* Al2GaB2N5 in No. 8, shear strain of +5.4% between the [001] and [010] directions: PBEsol total energy per atom referenced to zero strain 14.05 meV per atom, shear stress τ 9.539 GPa
* Al2InSc2N5 in No. 166, -2.4% (0001) biaxial strain: PET-MAD-S 1.6 (machine-learned potential) total energy per atom referenced to zero strain 20.90 meV per atom, mean in-plane normal stress in the tension-positive convention -14.07 GPa
* PdNi2Sn4 in R-3m, at 4 GPa: HSE06 average volume per atom 18.3 Å3/atom
* InBa2PO6 in No. 225: LDA (remark: without LO-TO splitting) maximum zone-center phonon frequency (no LO-TO splitting) 753 cm⁻¹
* InNi6V in No. 123: HSE06 calculated band gap 0.00 eV
* Cu3SrBa2O6 in No. 12, +0.8% (100) biaxial strain: PET-OMAD-S (machine-learned potential) average volume per atom 14.3 Å3/atom
* Au3Ni in No. 123: AM05 D(E) averaged from about 0.2 eV below to about 0.2 eV above EF 0.575 states/eV per atom, average band velocity magnitude at EF 5.130 10⁵ m/s
* In9Mo2Nb in No. 69: HSE12s calculated band gap 0.00 eV